{"formula": "cesium samarium terbium telluride Cs3SmTb2Te6", "sg": "C2/m", "xc": "r2SCAN+rVV10", "hole eff. mass (b direction) [mₑ]": 0.38, "hole mass along the a-axis [mₑ]": 0.38, "effective mass of holes along c* [mₑ]": 2.6}
{"formula": "Na2SrMnCl6", "sg": "R3", "xc": "r2SCAN+U+rVV10", "valence-band hole effective mass within the ab plane [mₑ]": 10, "hole effective mass along c [mₑ]": 8.2}
{"formula": "CrHgSeO6", "sg": "C2", "xc": "r²SCAN", "hole eff. mass (b direction) [mₑ]": 4.6, "effective mass of holes at an angle of 16° to [101] [mₑ]": 5.2, "effective mass of holes at an angle of 15° to [10−1] [mₑ]": 37}
{"formula": "VNa3O3S", "sg": "R3c", "xc": "r²SCAN", "valence-band hole effective mass within the ab plane [mₑ]": 17, "hole effective mass along c [mₑ]": 2.5}
{"formula": "C4H5N", "sg": "Pnma", "xc": "r2SCAN+rVV10", "hole effective mass along c [mₑ]": 2.3, "hole mass along the a-axis [mₑ]": 3.0, "hole eff. mass (b direction) [mₑ]": 38}
{"formula": "Ag(C2H6N2S)(CN)", "sg": "P-1", "xc": "r2SCAN+rVV10", "hole mass along the a-axis [mₑ]": 0.63, "hole effective mass at 14° from the c axis [mₑ]": 11}
{"formula": "C8H12Br2Se", "sg": "C2/c", "xc": "r2SCAN+rVV10", "m* of holes at 9° from the normal to (100) [mₑ]": 1.0, "hole effective mass at 9° from the c axis [mₑ]": 1.6, "hole eff. mass (b direction) [mₑ]": 1.7}
{"formula": "silver palladium chloride AgPdCl3", "sg": "C2/m", "xc": "r2SCAN+rVV10", "hole effective mass along c [mₑ]": 1.0, "hole eff. mass (b direction) [mₑ]": 3.3, "hole effective mass perpendicular to the bc plane [mₑ]": 36}
{"formula": "Ba2GeTe2S2", "sg": "P21/m", "xc": "r2SCAN+rVV10", "hole eff. mass (b direction) [mₑ]": 0.31, "hole effective mass at 4° from the c axis [mₑ]": 1.1, "m* of holes at 4° from the normal to (100) [mₑ]": 1.5}
{"formula": "Ti4Pb2O9F2", "sg": "C2/m", "xc": "r²SCAN", "hole eff. mass (b direction) [mₑ]": 1.4, "hole effective mass at 2° from the c axis [mₑ]": 2.1}
{"formula": "yttrium tantalum oxide YTa3O9", "sg": "Pnma", "xc": "r²SCAN", "hole effective mass along c [mₑ]": 2.0, "hole mass along the a-axis [mₑ]": 2.4, "hole eff. mass (b direction) [mₑ]": 2.8}
{"formula": "barium calcium platinum oxide BaCaPtO3", "sg": "C2/m", "xc": "r²SCAN", "hole eff. mass (b direction) [mₑ]": 0.82, "hole effective mass along c [mₑ]": 5.8, "hole effective mass perpendicular to the bc plane [mₑ]": 17}
{"formula": "rubidium bismuth manganese chloride RbBiMnCl6", "sg": "P-31c", "xc": "r2SCAN+U+rVV10", "valence-band hole effective mass within the ab plane [mₑ]": 16, "hole effective mass along c [mₑ]": 35}
{"formula": "GeSe", "sg": "Pmmn", "xc": "r²SCAN", "hole eff. mass (b direction) [mₑ]": 0.068, "hole effective mass along c [mₑ]": 0.14, "hole mass along the a-axis [mₑ]": 0.18}
{"formula": "Na2PbHfTe4", "sg": "P2/m", "xc": "r2SCAN+rVV10", "m* of holes at 5° from the normal to (100) [mₑ]": 0.25, "hole eff. mass (b direction) [mₑ]": 0.69, "hole effective mass at 5° from the c axis [mₑ]": 1.8}
{"formula": "GaInZnTe2Se2", "sg": "C2", "xc": "r2SCAN+rVV10", "hole mass 2° off the a-axis [mₑ]": 0.16, "hole eff. mass (b direction) [mₑ]": 0.79, "valence-band hole effective mass at an angle of 2° to the reciprocal axis c* [mₑ]": 4.0}
{"formula": "lead manganese plutonium oxide PbMnPuO5", "sg": "C2/c", "xc": "r2SCAN+U", "effective mass of holes at an angle of 11° to [10−1] [mₑ]": 2.8, "hole eff. mass (b direction) [mₑ]": 3.2, "effective mass of holes at an angle of 4° to [101] [mₑ]": 8.2}
{"formula": "CaSrNI", "sg": "R3m", "xc": "r2SCAN+rVV10", "valence-band hole effective mass within the ab plane [mₑ]": 9.1, "hole effective mass along c [mₑ]": 38}
{"formula": "rubidium scandium uranium telluride Rb3Sc2UTe6", "sg": "C2/m", "xc": "r2SCAN+rVV10", "hole eff. mass (b direction) [mₑ]": 2.9, "hole mass along the a-axis [mₑ]": 2.9}
{"formula": "barium manganese sulfide BaMnS2", "sg": "Pnma", "xc": "r2SCAN+rVV10", "hole mass along the a-axis [mₑ]": 0.85, "hole eff. mass (b direction) [mₑ]": 8.6, "hole effective mass along c [mₑ]": 13}
{"formula": "Ge7Si25", "sg": "P1", "xc": "r²SCAN", "effective mass of holes at an angle of 8° to [11−1] [mₑ]": 0.29, "m* of holes at 25° from the normal to (100) [mₑ]": 0.30, "effective mass of holes at an angle of 7° to [011] [mₑ]": 0.31}
{"formula": "lanthanum holmium palladium selenide LaHoPdSe3", "sg": "P21/m", "xc": "r²SCAN", "hole eff. mass (b direction) [mₑ]": 0.38, "hole mass 3° off the a-axis [mₑ]": 1.1, "valence-band hole effective mass at an angle of 3° to the reciprocal axis c* [mₑ]": 3.2}
{"formula": "cristobalite SiO2", "sg": "P41212", "xc": "r²SCAN", "valence-band hole effective mass within the ab plane [mₑ]": 2.6, "hole effective mass along c [mₑ]": 2.2}
{"formula": "Ba3B2O6", "sg": "C2/m", "xc": "r²SCAN", "hole eff. mass (b direction) [mₑ]": 1.3, "hole mass 12° off the a-axis [mₑ]": 3.1, "valence-band hole effective mass at an angle of 12° to the reciprocal axis c* [mₑ]": 13}